Formula	System	Theory	Remark	Mean initial-state In 1s binding-energy shift (of the 18 bonded to 5 O, relative to the mean of all) [eV]	Mean initial-state In 1s binding-energy shift (of the 9 bonded to 6 O, relative to the mean of all) [eV]
amorphous oxide with a metal composition of In:Ga:Zn = 2:2:1	28 In atoms, quenched structure 6, no defects	r²SCAN	not checked against measurements; a learned potential made the glass	0.00	-0.06